Compound	Symmetry	Functional	Bulk modulus [GPa]	observed
tellurium dioxide	P212121, no. 19	r2SCAN+rVV10	35	TeO2 (tetragonal, P41212): bulk modulus = 47.35 GPa (298 K, adiabatic, Hill average from single-crystal constants, ultrasonic pulse)
Zr3ON	R-3	r2SCAN	195	-